DFT results

| Formula | Symmetry | Theory | Remark | Formation energy per atom [eV/atom] |
|---|---|---|---|---|
| trigonal CdHgZnTe3 | P3m1 | r2SCAN meta-GGA | - | -0.42 |
| tetragonal Zn4GeSi3N8 | P-4 | GGA-PBE | - | -0.65 |
| monoclinic Ga6AsSb5 | Cm | rSCAN | doubtful: it includes the strain energy of another functional's geometry | -0.25 |
| orthorhombic HfGeO4 | P2_12_12 | GGA-PBEsol | - | -2.64 |